## H2PO4⁻-promoted hydrolytic scission of the Si–N bond of the Si3N4 model cluster Si(OH)3-NH2 in water, with 3 extra explicit water molecules and 1 M etchant, via an associative route
PBE0-D3(BJ)/SMD//B3LYP-D4 results
remark: this method missed its lab check
ΔG_RC relative to isolated reactants (T = 25 °C): 0.1 kJ mol⁻¹
Gibbs free energy of the first transition state (Si-O bond formation and 2 H transfers) relative to the separated reactants at 25 °C: 16.7 kJ mol⁻¹
ΔG of the adduct intermediate with respect to the separate reactants at 25 °C: -13.1 kJ mol⁻¹
ΔG(isolated reactants → transition state 2) for cleavage of the Si–N bond at 25 °C: 3.7 kJ mol⁻¹
ΔG(separated reactants → product complex) at 25 °C: -63.3 kJ mol⁻¹

## the aqueous cleavage of the Si-Ge bond of SiH3-GeH3 (a cluster model of SiGe) by HF, 3 further explicit waters, etchant at 1 mol/L, associative path
LC-ωPBE-D3(BJ)/SMD//B3LYP-D4 results
remark: this method missed its lab check
ΔG_RC relative to isolated reactants (T = 25 °C): 28.7 kJ mol⁻¹
Gibbs free energy of the first transition state (Si-F bond formation and 2 H transfers) relative to the separated reactants at 25 °C: 85.6 kJ mol⁻¹
ΔG of the adduct intermediate with respect to the separate reactants at 25 °C: 83.5 kJ mol⁻¹
free energy of the second transition state (Si–Ge bond breaking and 2 hydrogen transfers) with respect to the isolated reactants at 25 °C: 101.2 kJ mol⁻¹
ΔG(separated reactants → product complex) at 25 °C: -40.5 kJ mol⁻¹

## the aqueous cleavage of the Ge-H bond of GeH(GeH3)2-H (a cluster model of germanium) by OH⁻, 1 further explicit water, etchant at 1 mol/L, direct path with no adduct
LC-ωPBE-D3(BJ)/SMD//B3LYP-D4 results
remark: this method missed its lab check; with so few waters the separated reactants lie too high, so the etchant seems too reactive
ΔG_RC relative to isolated reactants (T = 25 °C): 25.8 kJ mol⁻¹
free energy at 25 °C of the bond-cleaved intermediate with a new group on the centre, relative to the isolated reactants: 98.0 kJ mol⁻¹
Gibbs free energy of the second transition state (H transfer) relative to the separated reactants at 25 °C: 104.6 kJ mol⁻¹
ΔG(separated reactants → product complex) at 25 °C: 27.2 kJ mol⁻¹

## cleavage of the Si–Si bond in the Si cluster model SiH2(OH)-SiH2OH by aqueous OH⁻, with 3 extra explicit water molecules and 1 M etchant, via an associative route
ωB97M-V/SMD//B3LYP-D4 results
remark: this method missed its lab check
ΔG_RC relative to isolated reactants (T = 25 °C): -17.4 kJ mol⁻¹
G(TS1) − G(separated reactants) for Si–O bond formation with H transfer at 25 °C: 21.3 kJ mol⁻¹
relative free energy ΔG of the adduct IM1 at 25 °C (separated reactants taken as zero): 9.2 kJ mol⁻¹
G(TS2) − G(separated reactants) for the Si–Si bond-breaking step at 25 °C: 25.4 kJ mol⁻¹
relative free energy of the bond-cleaved second intermediate bearing a new group on its center (25 °C, sum of isolated reactants set to zero): -5.8 kJ mol⁻¹
Gibbs free energy of TS3 (H transfer) relative to the separated reactants at 25 °C: -0.3 kJ mol⁻¹

## aqueous cleavage of the Si-H bond of Si(NH2)3-H (a cluster model of hydrogen-rich nitride or polysilazane) by OH⁻, with 3 extra explicit water molecules and 1 M etchant, via an associative route
ωB97M-V/SMD//B3LYP-D4 results
remark: this method missed its lab check
ΔG_RC relative to isolated reactants (T = 25 °C): 30.8 kJ mol⁻¹
G(TS1) − G(separated reactants) for Si–O bond formation with H transfer at 25 °C: 63.8 kJ mol⁻¹
relative free energy ΔG of the adduct IM1 at 25 °C (separated reactants taken as zero): 29.3 kJ mol⁻¹
ΔG(isolated reactants → transition state 2) for cleavage of the Si–H bond at 25 °C: 52.2 kJ mol⁻¹
relative free energy of the bond-cleaved second intermediate bearing a new group on its center (25 °C, sum of isolated reactants set to zero): 19.8 kJ mol⁻¹
Gibbs free energy of TS3 (H transfer) relative to the separated reactants at 25 °C: 21.9 kJ mol⁻¹

## Si–Si bond oxidation in Si(SiH3)3-SiH3 (Si cluster model) by aqueous HO2⁻, explicit solvation by 3 extra waters, 1 molar etchant, oxidation in more than one elementary step
ωB97M-V/SMD//B3LYP-D4 results
remark: this method missed its lab check; a structure keeps a stray imaginary mode
ΔG_RC relative to isolated reactants (T = 25 °C): 22.6 kJ mol⁻¹

## Si–O bond cleavage in Si(OH)F2-OSiH3 (a cluster model of SiO2) by HF in aqueous solution, with 3 extra explicit water molecules and 1 M etchant, via an associative route
r2SCAN-D4/SMD//B3LYP-D4 results
remark: this method missed its lab check
ΔG_RC relative to isolated reactants (T = 25 °C): 14.0 kJ mol⁻¹
Gibbs free energy of the first transition state (Si-F bond formation and 2 H transfers) relative to the separated reactants at 25 °C: 29.0 kJ mol⁻¹
relative free energy ΔG of the adduct IM1 at 25 °C (separated reactants taken as zero): 2.1 kJ mol⁻¹
Gibbs free energy of the second intermediate (adduct) relative to the separated reactants at 25 °C: 25.7 kJ mol⁻¹
G_rel of the 3rd TS (Si-O bond-breaking step, T = 25 °C, zero at isolated reactants): 26.4 kJ mol⁻¹
ΔG(separated reactants → product complex) at 25 °C: 13.4 kJ mol⁻¹

## the aqueous cleavage of the Sb-O bond of Sb(OH)2-OSb(OH)2 (a cluster model of the native oxide of a III-V compound of Sb) by water, 3 further explicit waters, in pure water, associative path
LC-ωPBE-D3(BJ)/SMD//B3LYP-D4 results
remark: this method missed its lab check
ΔG_RC relative to isolated reactants (T = 25 °C): 15.4 kJ mol⁻¹
activation free energy from the separated reactants to the first transition state (Sb–O bond formation) at 25 °C: 19.1 kJ mol⁻¹
relative free energy ΔG of the adduct IM1 at 25 °C (separated reactants taken as zero): 14.5 kJ mol⁻¹
Gibbs free energy of the second intermediate (adduct) relative to the separated reactants at 25 °C: 68.5 kJ mol⁻¹
G(TS3, 2 H transfers) − ΣG(isolated reactants) at 25 °C: 72.8 kJ mol⁻¹
Gibbs energy ΔG at 25 °C of the third intermediate (an adduct) referenced to infinitely separated reactants: 26.3 kJ mol⁻¹

## neutral aqueous hydrolysis of SiH2(OH)–Ge(GeH3)3 (a cluster mimicking SiGe) at the Si–Ge bond, direct pathway with no adduct intermediate, in pure water, 3 extra water molecules treated explicitly
PBE0-D3(BJ)/SMD//B3LYP-D4 results
remark: this method missed its lab check
ΔG_RC relative to isolated reactants (T = 25 °C): 11.7 kJ mol⁻¹
Gibbs free energy ΔG of transition state 1 (where Si–O forms, Si–Ge breaks and H is transferred) relative to the reactants at infinite separation at 25 °C: 65.9 kJ mol⁻¹
free energy at 25 °C of the bond-cleaved intermediate with a new group on the centre, relative to the isolated reactants: 42.3 kJ mol⁻¹
Gibbs free energy of the second transition state (H transfer) relative to the separated reactants at 25 °C: 45.0 kJ mol⁻¹
ΔG(separated reactants → product complex) at 25 °C: -48.1 kJ mol⁻¹

## wet-etch step in which HF and H3O⁺ in water jointly break the Si-O bond of the SiO2 cluster model SiF3-OSi(OH)3, explicit solvation by 3 extra waters, 1 molar etchant in preassociated form, associative channel
ωB97M-V/C-PCM//B3LYP-D4 results
remark: this method missed its lab check
ΔG_RC relative to isolated reactants (T = 25 °C): 28.9 kJ mol⁻¹
activation free energy from the separated reactants to the first transition state (Si–F bond formation) at 25 °C: 43.6 kJ mol⁻¹
relative free energy ΔG of the adduct IM1 at 25 °C (separated reactants taken as zero): 33.1 kJ mol⁻¹
G(TS2) − ΣG(isolated reactants) for the Si–O bond-forming step at 25 °C: 52.1 kJ mol⁻¹
Gibbs free energy of the second intermediate (adduct) relative to the separated reactants at 25 °C: 41.2 kJ mol⁻¹
Gibbs free energy of TS3 (H transfer) relative to the separated reactants at 25 °C: 46.4 kJ mol⁻¹

## H3O⁺-assisted Si–O bond cleavage by HF in the low-k organosilicate cluster model Si(OSiH3)(CH3)2-OSiH3 in aqueous solution, reactants plus 3 explicit H2O, preformed etchant complex conc. 1 M, direct non-adduct route
ωB97M-V/SMD//B3LYP-D4 results
remark: this method missed its lab check
ΔG_RC relative to isolated reactants (T = 25 °C): 32.2 kJ mol⁻¹
ΔG(TS) vs. isolated reactants at 25 °C (Si–F formation, Si–O scission, 3 H transfers): 77.9 kJ mol⁻¹
ΔG(separated reactants → product complex) at 25 °C: 9.7 kJ mol⁻¹

## aqueous cleavage of the Si-O bond of Si(OSi(OH)3)2F-OSi(OH)3 (a cluster model of SiO2) by F⁻, with 3 extra explicit water molecules and 1 M etchant, via an associative route
r2SCAN-D4/SMD//B3LYP-D4 results
remark: this method missed its lab check
ΔG_RC relative to isolated reactants (T = 25 °C): -30.1 kJ mol⁻¹
ΔG of the adduct intermediate with respect to the separate reactants at 25 °C: 6.4 kJ mol⁻¹
ΔG(isolated reactants → transition state 2) for cleavage of the Si–O bond at 25 °C: 43.0 kJ mol⁻¹
ΔG(separated reactants → product complex) at 25 °C: 12.0 kJ mol⁻¹